First-principles data

r2SCAN+SOC run on monoclinic La4N2Te3 (C2/c, #15) finished: electron effective mass = 0.87 m0